First-principles data

Task: estimate the DFT (r2SCAN) result for ZrAgAuIn [F-43m].
Answer: density of electronic states at ε_F 0.36 per eV per atom

Task: estimate the r²SCAN+U+rVV10 result for VKSbI6 [P312].
Answer: formation energy from the elements -0.76 eV per atom

Task: estimate the DFT (r2SCAN) result for NiSr3 [Pnma].
Answer: density of electronic states at ε_F 0.62 per eV per atom

Task: estimate the DFT (r2SCAN) result for Au2NiLa5 [Pbam].
Answer: V_zz at the Ni nucleus -9.97 ×10²¹ V/m², EFG asymmetry parameter η at the Ni site 0.41, magnitude of e²qQ/h at the Ni site 39.0 MHz and position of the highest-frequency peak in the nickel NQR spectrum 20.1 MHz

Q: What does DFT (r2SCAN) give for RuPdGaAl [Pmmm]?
A: The electron occupation of the 4d subshell per ruthenium atom is 7.6, the centre of gravity of the occupied Ru 4d states with respect to the Fermi energy is -2.76 eV, the electron occupation of the 4d subshell per palladium atom is 9.3, the centre of gravity of the occupied Pd 4d states with respect to the Fermi energy is -4.47 eV, the electron occupation of the 4s subshell per gallium atom is 1.0 and the centre of gravity of the occupied Ga 4s states with respect to the Fermi energy is -8.33 eV.

Task: estimate the DFT (r2SCAN) result for Ga8FeHo2 [P4/mmm].
Answer: volume 17.7 Å³/atom

Q: What does DFT (r2SCAN) give for In4ZnBa5 [P4/mmm]?
A: The absorption cross section per unit volume of a small sphere in water from 400 to 700 nm is 37 μm²/μm³ and the absorption cross section per unit volume of a small sphere in water from 700 to 1350 nm is 6.8 μm²/μm³.

Q: What does DFT (r2SCAN) give for Ti4C2SbTe [P-6m2]?
A: The electron occupation of the 3d subshell per titanium atom is 2.9, the centre of gravity of the occupied Ti 3d states with respect to the Fermi energy is -2.59 eV, the electron occupation of the 2p subshell per carbon atom is 3.4, the centre of gravity of the occupied C 2p states with respect to the Fermi energy is -3.53 eV, the electron occupation of the 5s subshell per antimony atom is 1.6 and the centre of gravity of the occupied Sb 5s states with respect to the Fermi energy is -9.98 eV.

Q: What does r²SCAN+rVV10 give for LaCsSiSe4 [P21]?
A: The electron occupation of the 4p subshell per selenium atom is 4.7 and the barycentre of the filled part of the Se 4p band referenced to the valence band edge E_v is -1.70 eV.

Task: estimate the r²SCAN+rVV10 result for CuAs2F12 [P-1].
Answer: effective DOS N_v (T = 300 K) 1.8e+21 per cm³ and E(VB) − E(VB−1) in the spin channel of the valence-band maximum 0.78 eV

Task: estimate the DFT (r2SCAN) result for Ga7NiLa2 [P4mm].
Answer: unscreened free-carrier plasma energy ħω_p 3.29 eV, lowest principal unscreened plasma frequency 2.25 eV, lowest-energy plasmon 13.65 eV, plasmonic FOM (−Re ε/Im ε) at 633 nm 0.09, opaque-surface solar absorptance α_sol 37 % and fraction of daylight transmitted by a 10-nm-thick film 18 %

Q: What does r²SCAN+U give for Ta2PuO7 [C2/m]?
A: The electron occupation of the 2p subshell per oxygen atom is 4.8 and the barycentre of the filled part of the O 2p band referenced to the valence band edge E_v is -2.67 eV.

Q: What does DFT (r2SCAN) give for Au14CuSi [Amm2]?
A: The Cu 3d partial density of states at the Fermi level per eV per Cu atom is 0.086, the Au 5d partial density of states at the Fermi level per eV per Au atom is 0.093 and the Si 3p partial density of states at the Fermi level per eV per Si atom is 0.49.

Task: estimate the DFT (r2SCAN) result for Ti2ReZn [P4/mmm].
Answer: imaginary part of the interband dielectric function at 3 eV 26 and imaginary part of the interband dielectric function at 5 eV 13

Task: estimate the r²SCAN+rVV10 result for ScAgKBr6 [C2].
Answer: electron effective mass m_e* along the b direction 2.5 m_0 and electron effective mass at 2° from the c axis 12 m_0

Q: What does DFT (r2SCAN) give for Bi4Rh7S4 [C2/m]?
A: The single-crystal elastic constant C11 is 172 GPa, the single-crystal elastic constant C12 is 86.6 GPa, the single-crystal elastic constant C13 is 108 GPa, the single-crystal elastic constant C22 is 198 GPa, the single-crystal elastic constant C23 is 93.3 GPa and the single-crystal elastic constant C33 is 171 GPa.